According to PBEsol, TaWN2(11-20) surface [No. 156] (t_film = 9.1 Å) has a WF of 4.3 eV. At the r2SCAN level, VCoSi(010) surface [No. 62] (t_film = 3.5 Å) shows a WF of 4.7 eV. At the PBE+D3 level, tetragonal LaC2(001) surface (t_film = 13.1 Å) shows a WF of 4.0 eV. At the vdW-DF-cx level, Te incorporated on the As sublattice (Te_As) in a sheet of WAsBr (in-plane ε_xx = ε_yy = +2%, 1/12 substitution) (remark: doubtful) shows a WF of 5.2 eV. At the vdW-DF-cx level, Ni3Al4(001) surface [No. 12] (t_film = 4.5 Å) shows a WF of 4.2 eV. According to PBE, the (010) surface of TiIrSi2 [P21/m] (6.0 Å film) has a WF of 4.5 eV. At the PBEsol level, TaNb2CN2(001) surface [No. 71] (t_film = 9.4 Å) shows a WF of 3.5 eV. According to PBEsol, ordered NbAs0.5P0.5(010) surface [No. 44] (t_film = 5.2 Å) has a WF of 4.5 eV. According to PBEsol, Nb2C(10-10) surface [No. 164] (t_film = 10.8 Å) has a WF of 3.3 eV. According to PBEsol, the (010) surface of FeNiB2 [P21/m] (6.0 Å film) has a WF of 5.3 eV. At the PBE level, L12 AlFe3(111) surface (t_film = 6.2 Å) shows a WF of 4.9 eV. At the PBEsol level, PtNiSi2(010) surface [No. 26] (t_film = 5.9 Å) shows a WF of 4.6 eV.